First-principles data

## Pt3CTe in P2/m
r²SCAN+rVV10 results
average volume per atom: 17.9 Å^3/atom

## NiIn₂Sb₃ in P3
r²SCAN+rVV10 results
crystal density: 6.37 g/cc
energy above the convex hull of competing phases: 67 meV/atom
cohesive energy per atom: 3.26 eV/atom
N(E_F): 0.16 per eV per atom

## antifluorite Ca₂Sn
DFT (r2SCAN) results
modulus of rigidity (G): 23 GPa
E: 57 GPa

## Y₂IrSe₅ in C2/m
r²SCAN+rVV10 results
total magnetic moment per atom: 0.00 μB/atom

## Y₂Zr₄O₁₁ in C2/m
DFT (r2SCAN) results
average volume per atom: 12.2 Å^3/atom

## MoRu7 in P-6m2
DFT (r2SCAN) results
modulus of rigidity (G): 196 GPa
E: 490 GPa

## Tm3B49C7 in P1, (001) surface
DFT (r2SCAN) results
remark: may be polar
E_surf: 2.96 J m-2

## MgFeMoO4 in Imma
r²SCAN+U results
largest atomic magnetic moment: 3.78 μ_B
saturation magnetization: 0.00 T
magnetic energy difference ΔE = E_other − E_FM (lowest-energy other order): -238 meV per magnetic atom

## Cr₄Zr₃Se₁₂ in P3̄m1
r²SCAN+rVV10 results
remark: the magnetic order is undecided
total magnetic moment per atom: 0.63 μB/atom

## B₁₇C₅ in C2
DFT (r2SCAN) results
B_0: 253 GPa

## zinc blende CdTe
HSE06+D3 results
B (HSE06): 46 GPa
shear modulus (HSE06): 14 GPa
Young's modulus E from the HSE06 hybrid functional: 39 GPa
average sound velocity: 1.73 km/s
G_min: 8.2 GPa
expt.: bulk modulus = 42.4 GPa (zincblende), shear modulus = 14.2 GPa, Young's modulus = 35.9 GPa (ceramic, 298 K, hot pressed)

## Zn₃InAlN₄ in P3m1
DFT (r2SCAN) results
average volume per atom: 11.6 Å^3/atom

## TaW2N5 in Pca21
DFT (r2SCAN) results
total magnetic moment per atom: 0.00 μB/atom

## Li₂GeIrO₆ in R3
DFT (r2SCAN) results
ΔE_f: -1.51 eV/atom

## Mn₄As₃ in C2/m
PBEsol+DMFT at 600 K with a fixed double counting results
magnetic-ion share of the DMFT DOS at the gap edge where that share is smaller (0 if gapless or if a wide band sets the gap): 0.00 %

## Ni₇Fe₂₂O₄₀ in P2
r²SCAN+U results
average volume per atom: 10.6 Å^3/atom

## Li₇Nb₂O₉ in P1̄
DFT (r2SCAN) results
crystal density: 3.78 g/cc
energy above the convex hull of competing phases: 53 meV/atom
cohesive energy per atom: 5.20 eV/atom

## AgRuS3 in Pnma
r²SCAN+rVV10 results
crystal density: 5.95 g/cc
energy above the convex hull of competing phases: 363 meV/atom
cohesive energy per atom: 3.94 eV/atom
N(E_F): 0.64 per eV per atom

## Ti₈OsCu₂Te in Cmcm
HSE06+D3 results
total magnetic moment per atom: 0.00 μB/atom

## CaIn₂As₂ in R3̄m
r²SCAN+rVV10 results
ΔE_f: -0.77 eV/atom

## Co₃Ni₃Cu in P2/m
DFT (r2SCAN) results
remark: the magnetic order is undecided
largest atomic magnetic moment: 2.04 μ_B
saturation magnetization: 0.00 T
magnitude of the spin polarisation P at the Fermi energy: 0.00 %
magnetic energy difference ΔE = E_other − E_FM (lowest-energy other order): -1 meV per magnetic atom

## NaCaMgAlSi₄O₁₂ in C2
diffusion Monte Carlo on cohesion (with LDA's fixed nodes) results
DMC atomization energy per atom: 6.17 eV/atom

## CaSb₄Te₄ in P3̄m1
r²SCAN+rVV10 results
modulus of rigidity (G): 22 GPa
E: 55 GPa

## Ca₂SnPF₃ in P3̄m1
DFT (r2SCAN) results
average volume per atom: 18.6 Å^3/atom